Calculated properties

Q: What does r2SCAN give for a neutral Hf vacancy (site 1 of 2) in Hf2TiNbN4 (space group I-4m2) (32-atom cell)?
A: The DOS within ~0.4 eV of EF is 0.370 states/eV per atom.

Task: estimate the r2SCAN result for AgInTeSe (space group P21).
Answer: enthalpy of formation -0.41 eV/atom

Q: What does PBEsol give for rocksalt cadmium oxide (remark: doubtful: the average over energy may be far from the value at the Fermi level itself, and can even change the other way)?
A: The DOS within ~0.4 eV of EF is 0.274 states/eV per atom.

Task: estimate the PET-MAD-S 1.6 (machine-learned potential) result for a neutral vacancy on the zinc sublattice (V_Zn) (site 4 of 5) in ordered Cd₀.₂₅Hg₀.₁₂₅Zn₀.₆₂₅S (space group No. 1) (32-atom cell, chemical potentials of the pure elements).
Answer: E_form 4.40 eV

Q: What does PBEsol give for ordered Cs₀.₅Rb₀.₅BrF(100) (space group No. 107) (thickness t = 8.3 Å)?
A: The VBM depth below vacuum is 4.56 eV.

Task: estimate the HSE06 result for Na₂TiF₆ (sodium hexafluorotitanate) (space group No. 162).
Answer: enthalpy of formation -3.35 eV/atom

Q: What does PBEsol give for Ag1 K2 Li3 O8 V2 (space group No. 81)?
A: The conduction-band effective mass is 1.92 m_e.

Task: estimate the HSE06 result for a neutral tellurium self-interstitial (Teᵢ) in ordered Mg₀.₁₂₅Zn₀.₈₇₅Se₀.₁₂₅Te₀.₈₇₅ (space group No. 8) (32-atom cell, chemical potentials of the pure elements) (remark: doubtful: it includes the strain energy of another functional's geometry).
Answer: E_form 2.67 eV